DFT results

SrHI (space group P4/nmm) by an estimate of Eu²⁺'s light (r2SCAN+U ΔSCF and a learned potential's force constants, scaled to measurement) => estimated energy of the Eu(II) 5d → 4f emission transition 2.27 eV
cubic RbBF₄ (space group P4̄3m) by an estimate of Eu²⁺'s light (r2SCAN+U ΔSCF and a learned potential's force constants, scaled to measurement) => estimated energy of the Eu(II) 5d → 4f emission transition 3.27 eV
olivine-type Ca₂SiSe₄ by an estimate of Eu²⁺'s light (r2SCAN+U ΔSCF and a learned potential's force constants, scaled to measurement) => estimated energy of the Eu(II) 5d → 4f emission transition 1.89 eV
K4Ca(CN2)3 (space group Im-3m) by an estimate of Eu²⁺'s light (r2SCAN+U ΔSCF and a learned potential's force constants, scaled to measurement) => estimated energy of the Eu(II) 5d → 4f emission transition 2.63 eV
orthorhombic CsBaBr₃ (space group Pnma) by an estimate of Eu²⁺'s light (r2SCAN+U ΔSCF and a learned potential's force constants, scaled to measurement) => estimated energy of the Eu(II) 5d → 4f emission transition 2.88 eV
B2 KBr by an estimate of Eu²⁺'s light (r2SCAN+U ΔSCF and a learned potential's force constants, scaled to measurement) => estimated energy of the Eu(II) 5d → 4f emission transition 2.90 eV
palmierite-type Sr₃(PO₄)₂ by an estimate of Eu²⁺'s light (r2SCAN+U ΔSCF and a learned potential's force constants, scaled to measurement) => estimated energy of the Eu(II) 5d → 4f emission transition 2.91 eV
tetragonal CaSiN₂ (space group I4̄2d) by an estimate of Eu²⁺'s light (r2SCAN+U ΔSCF and a learned potential's force constants, scaled to measurement) => estimated energy of the Eu(II) 5d → 4f emission transition 2.06 eV
monoclinic SrAl₂S₄ (space group P2₁/c) by an estimate of Eu²⁺'s light (r2SCAN+U ΔSCF and a learned potential's force constants, scaled to measurement) => estimated energy of the Eu(II) 5d → 4f emission transition 2.54 eV
orthorhombic K₄NaAlS₄ (space group I222) by an estimate of Eu²⁺'s light (r2SCAN+U ΔSCF and a learned potential's force constants, scaled to measurement) => estimated energy of the Eu(II) 5d → 4f emission transition 1.88 eV
orthorhombic KNaS (space group Pnma) by an estimate of Eu²⁺'s light (r2SCAN+U ΔSCF and a learned potential's force constants, scaled to measurement) => estimated energy of the Eu(II) 5d → 4f emission transition 2.44 eV
KBF4 (space group I41/a) by an estimate of Eu²⁺'s light (r2SCAN+U ΔSCF and a learned potential's force constants, scaled to measurement) => estimated energy of the Eu(II) 5d → 4f emission transition 3.41 eV